Calculated properties

Within hybrid DFT (HSE06), ErPdSb (F-43m) (remark: 4f levels left out) is found to have a computed direct band gap of 1.29 eV.